First-principles data

isolated Cd⁰–Ir⁰ atom pair, lowest state found, referenced to the free atoms by scalar-relativistic CCSD(T) (remark: not checked against measurements; lacks spin-orbit coupling, which matters here) → interaction energy (1.8 Å apart) 8.538 eV, interaction energy (2 Å apart) 2.717 eV, interaction energy (2.2 Å apart) 0.538 eV, interaction energy (2.4 Å apart) -0.451 eV